Simulation summary

| Compound | Symmetry | System | Theory | Remark | Result |
|---|---|---|---|---|---|
| wurtzite gallium nitride | P6_3mc | Mo_{i}, net spin 2 μB at charge +2 and 1 μB at charge +1 | r2SCAN + one-dimensional multiphonon theory with HSE06 coupling | the carrier changes its orbital on the way; from an extrapolated curve; such values missed their lab check badly, and real capture can be far faster | direct multiphonon capture cross-section at 300 K (hole capture at charge +1) 2.1e-24 cm² |
| β-silicon nitride | P6_3/m | V_{N}, on the N site with 3 Si neighbours at a mean 1.74 Å, net spin 0 μB at charge -1 and 1 μB at charge -2, in a metastable form at charge -2 | HSE06 + one-dimensional multiphonon theory | such values missed their lab check badly, and real capture can be far faster | direct multiphonon capture cross-section at 300 K (electron capture at charge -1) 6.8e-19 cm²; direct multiphonon capture cross-section at 150 K (electron capture at charge -1) 1.1e-19 cm²; direct multiphonon capture cross-section at 450 K (electron capture at charge -1) 1.5e-18 cm²; direct multiphonon capture coefficient at 300 K (electron capture at charge -1) 9.4e-12 cm³/s; activation energy of the capture cross-section near 300 K (electron capture at charge -1) 0.06 eV |
| monoclinic hafnium oxide | P2_1/c | P_{O}, on the O site with 3 Hf neighbours at a mean 2.08 Å, net spin 1 μB at charge 0 and 0 μB at charge -1 | HSE06 + one-dimensional multiphonon theory | one charge is never the lowest (negative U); such values missed their lab check badly, and real capture can be far faster | direct multiphonon capture cross-section at 300 K (electron capture at charge 0) 1.4e-20 cm²; direct multiphonon capture cross-section at 150 K (electron capture at charge 0) 2.1e-21 cm²; direct multiphonon capture cross-section at 450 K (electron capture at charge 0) 9.8e-20 cm²; direct multiphonon capture coefficient at 300 K (electron capture at charge 0) 1.3e-13 cm³/s; activation energy of the capture cross-section near 300 K (electron capture at charge 0) 0.11 eV |
| 4H-silicon carbide | - | W_{i}, net spin 0 μB at charge +4 and 1 μB at charge +3 | HSE06 + one-dimensional multiphonon theory | an unsure charge correction; the repulsion is overstated; such values missed their lab check badly, and real capture can be far faster | direct multiphonon capture cross-section at 300 K (hole capture at charge +3) 8.4e-24 cm²; direct multiphonon capture cross-section at 450 K (hole capture at charge +3) 1.1e-22 cm²; direct multiphonon capture coefficient at 300 K (hole capture at charge +3) 7.6e-17 cm³/s; activation energy of the capture cross-section near 300 K (hole capture at charge +3) 0.18 eV |
| IGZO (InGaZnO4) | P2/m | V_{O}-V_{O} pair, with its cations ordered, on the O site with 1 Ga + 3 In neighbours at a mean 2.15 Å and the O site with 1 Ga + 3 In neighbours at a mean 2.15 Å, net spin 1 μB at charge +3 and 0 μB at charge +2 | r2SCAN + one-dimensional multiphonon theory with HSE06 coupling | one charge is never the lowest (negative U); near or past the s-wave limit, so it only shows fast capture; such values missed their lab check badly, and real capture can be far faster | direct multiphonon capture cross-section at 300 K (electron capture at charge +3) 8.1e-13 cm² |
| diamond cubic Si | Fd-3m | Sb on Si's site next to Se on Si's site, net spin 0 μB at charge +1 and 1 μB at charge 0 | r2SCAN + one-dimensional multiphonon theory with HSE06 coupling | it has rearranged away from the named sites; depends on the cell's size; from an extrapolated curve; such values missed their lab check badly, and real capture can be far faster | direct multiphonon capture cross-section at 300 K (electron capture at charge +1) 3.6e-14 cm² |